Computed values

Rb4HI2Cl in Cmmm, No. 65 by HSE06 (remark: doubtful: it includes the strain energy of another functional's geometry) => energy relative to the composition-weighted average of Rb4HCl3 and Rb4HI3 in their Cmmm forms 35.39 meV per atom